DFT results

We ran RPBE at r2SCAN's lattice on Ag on Zn's site next to interstitial H in zinc-blende ZnS [F-43m] (charge 0, C3v symmetry, local vibrational mode: the 2nd highest of 4, a bend or wag of H across its bond to S, 2-fold degenerate) and found that its harmonic vibrational frequency (64-site supercell, single k-point) is 522 cm⁻¹.
We ran rev-vdW-DF2 on the band of the O-C stretch of CH3 bonded to O (mixed with the Hf-O stretch of O bonded to C and Hf; the highest in wavenumber of 3 such; one mode per cell) at the reacting site before the step O-Hf(OMe)3* + H2S → O-Hf(OMe)2(SH)* + MeOH (earlier: Hf(OMe)4 monomer binds at O-H and loses OMe as MeOH) on α-cristobalite SiO$_{2}$(101) slab bearing 4.9 single silanols (≡Si-OH) per square nanometer of surface (in-plane cell area of 1.6 nm²) (remark: such values missed their lab check in r2SCAN+rVV10) and found that its harmonic frequency ω is 1174 cm⁻¹.
When the band of the antisymmetric deformation of CH3 bonded to Si (6 modes per cell) at the reacting site before the step O-SiMe3* + TiCl4 → O-TiCl3* + SiMe3Cl (earlier: SiMe3(NMe2) binds at O-H and loses NMe2 as HNMe2) on hydroxylated α-Al2O3(0001), with 15.3 bridging OH per nm² (1.4 nm² cell) is calculated with rev-vdW-DF2 (remark: such values missed their lab check in r2SCAN+rVV10), the intensity-weighted average harmonic wavenumber is 1443 cm⁻¹.
When the (Y$_{\mathrm{Al}}$–B$_{\mathrm{Al}}$) defect complex in wurtzite AlN [P6$_{3}$mc] (charge 0, Cs symmetry, local vibrational mode: the highest of 3, mainly a stretch of N-B) is calculated with PBEsol at r2SCAN's lattice, the harmonic frequency ω is 1051 cm⁻¹.
We ran rev-vdW-DF2 on the band of the symmetric Rh-C stretch of CH3 bonded to two Rh (one mode per cell) at the reacting site after the step AlMe3 → AlMe2* + Me* on bare rhodium (111) substrate (in-plane cell area of 1.0 nm²) (remark: such values missed their lab check in r2SCAN+rVV10; the product may have lower forms) and found that its harmonic frequency ω is 428 cm⁻¹.
We ran r2SCAN+rVV10 on the band of the symmetric Ir-O stretch of O bonded to two Ir and Ru (one mode per cell) at the reacting site after the step RuCp2 → Ru(C5H5)* + C5H5* on Ir(111), with a quarter layer of O in fcc hollows (2×2) (in-plane cell area of 1.0 nm²) (remark: such values missed their lab check in r2SCAN+rVV10; the product may have lower forms) and found that its harmonic frequency ω is 450 cm⁻¹ and its ω$_{harm}$ (D in place of H) is 448 cm⁻¹.
When the band of the bend of CH bonded to two C and Hf (mixed with the skeletal bend at CH bonded to two C and Hf; the 6th highest in wavenumber of 6 such; 4 modes per cell) at the reacting site after the step HfCp(NMe2)3 → Hf(C5H5)(NMe2)2* + NMe2* on bare Si(100), with buckled dimers (p(2×2)) (1.2 nm² cell) is calculated with rev-vdW-DF2 (remark: the product may have lower forms), the intensity-weighted average harmonic wavenumber is 811 cm⁻¹.
When the band of the symmetric Mo-N stretch of NH bonded to C and two Mo (mixed with the skeletal bend at C bonded to two C, Mo and N; one mode per cell) at the reacting site after the step aniline → NHPh* + H* (aniline dissociates at a bond to H) on bare molybdenum (110) substrate (in-plane cell area of 1.1 nm²) is calculated with r2SCAN+rVV10 (remark: such values missed their lab check in r2SCAN+rVV10; the product may have lower forms), the harmonic frequency ω is 401 cm⁻¹ and the ω$_{harm}$ (D in place of H) is 390 cm⁻¹.
We ran r2SCAN+rVV10 on the band of the bend of OH bonded to two Hf (the 5th highest in wavenumber of 6 such; one mode per cell) at the reacting site after the step O-H* + TaCl5 → O-TaCl4* + HCl on ($\bar{1}$11) facet of monoclinic HfO$_{2}$ hydroxylated to 2.3 terminal and 2.3 bridging OH sites per nm² (in-plane cell area of 1.3 nm²) (remark: such values missed their lab check in r2SCAN+rVV10; the product may have lower forms; less sure, as it couples to atoms that were held) and found that its harmonic frequency ω is 765 cm⁻¹ and its ω$_{harm}$ (D in place of H) is 564 cm⁻¹.
We ran r2SCAN+rVV10 on the band of the rock of NH2 bonded to Hf and Si (mixed with the Si-N stretch of NH2 bonded to Hf and Si; one mode per cell) at the reacting site before the step N-HfCl2(NH2)* + NH3 → N-HfCl(NH2)2* + HCl (earlier: HfCl4 binds at N-H and loses Cl as HCl, then NH3 replaces the grafted group's Cl with NH2, releasing HCl) on (0001) surface of β-Si$_{3}$N$_{4}$ bearing 6.0 NH$_{2}$ and 6.0 NH per square nanometer (in-plane cell area of 1.5 nm²) (remark: such values missed their lab check in r2SCAN+rVV10) and found that its harmonic frequency ω is 838 cm⁻¹.
When the (V$_{\mathrm{P}}$–N$_{\mathrm{P}}$) defect complex in zinc-blende GaP [F$\bar{4}$3m] (charge +1, C1 symmetry, local vibrational mode: the highest of 3, mainly a stretch of Ga-N) is calculated with HSE06 at r2SCAN's lattice, the harmonic vibrational frequency (64-site supercell, single k-point) is 568 cm⁻¹.
When the band of the symmetric C-H stretch of CH3 bonded to N (6 modes per cell) at the reacting site after the step C-H* + Hf(NMe2)4 → C-Hf(NMe2)3* + HNMe2 on (111)-oriented diamond with hydrogen termination (one H per topmost C) (in-plane cell area of 0.9 nm²) is calculated with DFT-PBEsol (remark: the product may have lower forms), the intensity-weighted average harmonic wavenumber is 2854 cm⁻¹.
We ran r2SCAN+rVV10 on the band of the antisymmetric As-H stretch of AsH2 bonded to Ge (one mode per cell) at the reacting site after the step AsH3(g) → AsH2* + H* (at the two atoms of one dimer (bare Ge and bare Ge)) on clean Ge(001)-2×1 (2.6 nm² cell) (remark: the product may have lower forms) and found that its harmonic frequency ω is 2150 cm⁻¹, its 0→1 transition wavenumber (Morse oscillator estimate) is 2070 cm⁻¹ and its ω$_{harm}$ (D in place of H) is 1531 cm⁻¹.
We ran r2SCAN+rVV10 on the band of the C-C stretch of CH2 bonded to C and Ru (mixed with the C-C stretch of CH3 bonded to C; one mode per cell) at the reacting site after the step Ru(dmbd)(CO)3 → Ru(dmbd)(CO)2* + CO* (dmbd = 2,3-dimethylbutadiene) on bare tungsten (110) substrate (in-plane cell area of 1.1 nm²) (remark: such values missed their lab check in r2SCAN+rVV10; the product may have lower forms) and found that its harmonic frequency ω is 1299 cm⁻¹.
We ran DFT-r2SCAN on the (Sb$_{\mathrm{Si}}$–B$_{\mathrm{Si}}$) defect complex in zinc-blende SiGe (an ordered alloy, charge 0, Cs symmetry, local vibrational mode: the highest of 3) and found that its harmonic frequency ω is 562 cm⁻¹, its harmonic vibrational frequency (64-site supercell, single k-point) is 562 cm⁻¹ and its harmonic LVM frequency for ¹⁰B instead of ¹¹B at the defect B site is 587 cm⁻¹.
We ran DFT-r2SCAN on the (B$_{\mathrm{Ga}}$–As$_{\mathrm{N}}$) defect complex in wurtzite GaN [P6$_{3}$mc] (charge 0, Cs symmetry, local vibrational mode: the 3rd highest of 5, in a phonon gap) (remark: its lab check passed, but had no case like this) and found that its harmonic frequency ω is 450 cm⁻¹ and its harmonic LVM frequency for ¹⁰B instead of ¹¹B at the defect B site is 455 cm⁻¹.